Formula	Symmetry	Functional	Result	observed
rhombohedral TlPF6	R-3	r2SCAN	density 5.04 g/cm³; energy above competing phases -142 meV/atom; cohesive energy 4.05 eV/atom	TlPF6 (cubic, Fm-3m): density = 4.6 g/cm³
rhombohedral LiNdS2	R-3m	r2SCAN	density 4.03 g/cm³; energy above competing phases 19 meV/atom	-
hexagonal K2Na2Au3	P6/mmm	PBE	density 6.45 g/cm³; energy above competing phases 84 meV/atom; cohesive energy 2.07 eV/atom; states at Fermi level 0.31 per eV per atom	-
monoclinic KLiMnO3	C2/m	r2SCAN+U	density 3.20 g/cm³	-
ScF3	Fd-3m	r2SCAN	density 2.11 g/cm³; cohesive energy 5.90 eV/atom	ScF3 (Pm-3m): density = 2.53 g/cm³ (293 K), cohesive energy = 5.86 eV per atom (heats of formation)
orthorhombic HPO3	P2_12_12_1	r2SCAN+rVV10	density 2.48 g/cm³; cohesive energy 4.79 eV/atom	HPO3 (phase not stated): density = 2.2 g/cm³
tetragonal EuRhB	I4/mmm	PBE	density 7.27 g/cm³; energy above competing phases 176 meV/atom; cohesive energy 5.01 eV/atom; states at Fermi level 0.88 per eV per atom	-
Ca3Ni5Ga	Imma	r2SCAN	density 5.69 g/cm³; energy above competing phases 13 meV/atom; cohesive energy 3.82 eV/atom; states at Fermi level 0.38 per eV per atom	-
orthorhombic CuSiO3	Pmma	r2SCAN	density 3.98 g/cm³; energy above competing phases 52 meV/atom; cohesive energy 5.48 eV/atom	-
orthorhombic Cu2ZnSiS4	-	PBEsol	density 4.13 g/cm³	density = 3.94 g/cm³ (orthorhombic wurtz-stannite, observed)
orthorhombic La2CBr2	Ibam	PBE	density 5.04 g/cm³; energy above competing phases 110 meV/atom; cohesive energy 5.03 eV/atom	-
trigonal CeOs3Al2	P-3m1	r2SCAN	density 13.42 g/cm³; energy above competing phases 233 meV/atom; cohesive energy 6.12 eV/atom; states at Fermi level 0.47 per eV per atom	-